According to r2SCAN, with a whole hole, Cr$_{3}$AlC$_{2}$ in P6$_{3}$/mmc (element: C, hole: whole) has a cross-section at the first peak of the C K edge with a whole hole of 3.019 Mb.

At the r2SCAN, with a whole hole level, VCr$_{2}$AlC$_{2}$ in P6$_{3}$/mmc (element: C, hole: whole) shows a cross-section at the first peak of the C K edge with a whole hole of 2.653 Mb.